Simulation summary

Q: What does AM05 give for a (110) film of SrCa4Mg (about 8 Å thick (on the ordered crystal's own axes), with La for the outermost Ca)?
A: The near-Fermi-level density of states (DOS, window half-width ≈ 0.2 eV) is 1.461 states/eV per atom.

Q: What does DFT (PBEsol) give for the MgYZn(10-10) surface (P-62m) (6.4 Å thick film)?
A: The near-Fermi-level density of states (DOS, window half-width ≈ 0.2 eV) is 1.123 states/eV per atom.